Calculated properties

PBEsol predicts that interstitial Zn in wurtzite AlN (space group P63mc) (charge +2) has a nearest-neighbor Zn–Al distance of 2.33 Å, a spring constant for stretching between zinc and the closest aluminum atom of 8.4 eV/Å², a Zn–Al distance (2nd to 3rd nearest Al atoms) of 2.43 Å, a Zn–Al stretching force constant for the 2nd to 3rd nearest Al atoms of 6.4 eV/Å², an interatomic distance r between Zn and its 4th–5th closest Al atoms of 2.47 Å and a bond-stretching force constant k between Zn and its 4th through 5th closest Al atoms of 5.9 eV/Å².